intermetallic Ca<sub>3</sub>Ni<sub>2</sub>Sn<sub>7</sub> in Cmmm, No. 65 / r2SCAN / mean energy of a set of vacancies: 0.42 eV